When the Fe-Ir-In compound FeIr₅In₄ (space group P4/mmm, no. 123) is calculated with r²SCAN + SOC, the orbital magnetic moment of iron with spins along c is 0.098 μ_B and the m_orb(Fe) for M ∥ [110] is 0.075 μ_B.
When the Sc-Fe-Au compound Sc₂FeAu (space group P4/mmm, no. 123) is calculated with r²SCAN + SOC, the orbital magnetic moment of scandium with spins along c is 0.009 μ_B, the orbital magnetic moment of iron with spins along c is 0.058 μ_B, the Sc orbital magnetic moment (spin quantization axis along a) is -0.012 μ_B and the Fe orbital magnetic moment (spin quantization axis along a) is 0.061 μ_B.
When L10 FeAu is calculated with r²SCAN + SOC, the orbital magnetic moment of iron with spins along c is 0.056 μ_B, the m_orb(Fe) for M ∥ [110] is 0.033 μ_B and the m_orb(Au) for M ∥ [110] is 0.042 μ_B.
We ran r²SCAN + SOC on the cesium lithium molybdenum fluoride Cs₂LiMoF₆ (space group Fm3̄m, no. 225) and found that its orbital magnetic moment of molybdenum with spins along c is -0.067 μ_B and its Mo orbital magnetic moment (spin quantization axis along a) is -0.067 μ_B.
When the Fe-Rh-Ga compound FeRh₄Ga₃ (space group P4/mmm, no. 123) is calculated with r²SCAN + SOC, the orbital magnetic moment of iron with spins along c is 0.066 μ_B, the orbital magnetic moment of rhodium with spins along c is 0.014 μ_B, the Fe orbital magnetic moment (spin quantization axis along a) is 0.046 μ_B and the Rh orbital magnetic moment (spin quantization axis along a) is 0.015 μ_B.
When Sc8CoCu2 (space group C2/m) is calculated with r²SCAN + SOC, the Co orbital moment for magnetization along [0.13 0 1] is 0.044 μ_B.
When the iron niobium nitride FeNbN (space group P4/nmm, no. 129) is calculated with r²SCAN + SOC, the orbital magnetic moment of iron with spins along c is 0.047 μ_B and the Fe orbital magnetic moment (spin quantization axis along a) is 0.049 μ_B.
When La₂CrO₂Se₂ (space group P1̄, no. 2) is calculated with r²SCAN + SOC, the Cr orbital moment for magnetization along [1 0.46 −0.59] is -0.021 μ_B and the Cr orbital moment for magnetization along [1 −0.37 0.77] is -0.014 μ_B.
When Fe5Rh (space group P4/mmm) is calculated with r²SCAN + SOC, the orbital magnetic moment of rhodium with spins along c is 0.058 μ_B and the Rh orbital magnetic moment (spin quantization axis along a) is 0.059 μ_B.
When the yttrium iron arsenide YFe₄As₂ (space group P4₂/mnm, no. 136) is calculated with r²SCAN + SOC, the orbital magnetic moment of yttrium with spins along c is -0.017 μ_B, the orbital magnetic moment of iron with spins along c is 0.070 μ_B, the Y orbital magnetic moment (spin quantization axis along a) is -0.018 μ_B and the Fe orbital magnetic moment (spin quantization axis along a) is 0.074 μ_B.
We ran r²SCAN + SOC on ordered Zr₀.₂Ti₀.₈Co (space group P4/mmm, no. 123) and found that its orbital magnetic moment of zirconium with spins along c is -0.005 μ_B and its Zr orbital magnetic moment (spin quantization axis along a) is -0.004 μ_B.
When the magnesium cobalt antimonide MgCoSb (space group R3̄m, no. 166) is calculated with r²SCAN + SOC, the Co orbital moment for magnetization along [−0.30 −0.59 1] is 0.059 μ_B.
We ran r²SCAN + SOC on the Co-Pt compound CoPt₃ (space group P4/mmm, no. 123) and found that its orbital magnetic moment of cobalt with spins along c is 0.085 μ_B and its Co orbital magnetic moment (spin quantization axis along a) is 0.045 μ_B.
We ran r²SCAN + SOC on Cu₂MnSnSeS₃ (space group Cm, no. 8) and found that its Mn orbital moment for magnetization along [0.86 0.04 1] is 0.008 μ_B and its Mn orbital moment for magnetization along [−0.75 −0.91 1] is 0.004 μ_B.
We ran r²SCAN + SOC on the Zr-Fe-Ru compound Zr₂FeRu (space group Fm3̄m, no. 225) and found that its orbital magnetic moment of iron with spins along c is 0.021 μ_B and its Fe orbital magnetic moment (spin quantization axis along a) is 0.021 μ_B.
When CoFeN2 (space group R3m) is calculated with r²SCAN + SOC, the orbital moment μL of Fe for b-axis magnetisation is 0.027 μ_B, the Co orbital moment for magnetization along [1 0.50 −0.22] is 0.051 μ_B and the Fe orbital moment for magnetization along [1 0.50 −0.22] is 0.021 μ_B.
When the Y-Ta-Co compound YTa₂Co₉ (space group R3̄m, no. 166) is calculated with r²SCAN + SOC, the orbital magnetic moment of yttrium with spins along c is -0.033 μ_B and the Y orbital magnetic moment (spin quantization axis along a) is -0.022 μ_B.
We ran r²SCAN + SOC on Mn2NiPt8 (space group C2/m) and found that its Mn orbital moment for magnetization along [0.15 0 1] is 0.041 μ_B, its Ni orbital moment for magnetization along [0.15 0 1] is 0.027 μ_B, its orbital moment μL of Mn for b-axis magnetisation is 0.045 μ_B and its orbital moment μL of Ni for b-axis magnetisation is 0.036 μ_B.
We ran r²SCAN + SOC on EuAg₂SiS₄ (space group I222, no. 23) and found that its Eu orbital magnetic moment (spin quantization axis along a) is -0.019 μ_B and its orbital moment μL of Eu for b-axis magnetisation is -0.014 μ_B.
We ran r²SCAN + SOC on the barium chromium selenide BaCrSe₂ (space group P4/nmm, no. 129) and found that its orbital magnetic moment of chromium with spins along c is -0.009 μ_B and its Cr orbital magnetic moment (spin quantization axis along a) is 0.005 μ_B.
We ran r²SCAN + SOC on the Mn-Co-Ga compound MnCo₄Ga₅ (space group P4/mmm, no. 123) and found that its orbital magnetic moment of manganese with spins along c is 0.022 μ_B and its Mn orbital magnetic moment (spin quantization axis along a) is 0.011 μ_B.
When FeIr6Ga (space group P4/mmm) is calculated with r²SCAN + SOC, the orbital magnetic moment of iron with spins along c is 0.092 μ_B and the Fe orbital magnetic moment (spin quantization axis along a) is 0.083 μ_B.
We ran r²SCAN + SOC on the V-Co-Ir compound VCo₂Ir (space group P4/mmm, no. 123) and found that its orbital magnetic moment of vanadium with spins along c is -0.023 μ_B, its V orbital magnetic moment (spin quantization axis along a) is -0.018 μ_B and its Ir orbital magnetic moment (spin quantization axis along a) is 0.035 μ_B.
We ran r²SCAN + SOC on the Ni-Rh-Ir compound NiRh₂Ir (space group C2/m, no. 12) and found that its Ni orbital moment for magnetization along [−0.09 1 −0.61] is 0.038 μ_B, its Rh orbital moment for magnetization along [−0.09 1 −0.61] is 0.000 μ_B, its Ni orbital moment for magnetization along [−0.23 1 0.66] is 0.035 μ_B and its Rh orbital moment for magnetization along [−0.23 1 0.66] is 0.005 μ_B.